Formula, Case, Theory, Remark, Result
the reaction MoOCl4* → MoCl4* + O* on Mo(110) precovered with 5.3 H per nm², 1.12 nm² cell, r²SCAN+rVV10//rev-vdW-DF2, the same calculation in rev-vdW-DF2 missed its lab check on clean surfaces' barriers; the saddle has no imaginary mode on a rigid slab, "transition-state level on the energy profile, with the gas-phase reactant as zero -6.51 eV; transition-state destabilization relative to the clean surface, both energies referenced to the gas (positive = less stable) 0.10 eV"
"loss of one H atom from adsorbed HCOOH to the Ru(0001) surface, leaving HCOO* and H*, at a CO precoverage of 9.8 per nm²", 1.02 nm² surface supercell, r²SCAN+rVV10//rev-vdW-DF2, the same calculation in rev-vdW-DF2 missed its lab check on clean surfaces' barriers; any barrier to entering the layer is left out, "transition-state level on the energy profile, with the gas-phase reactant as zero -0.59 eV"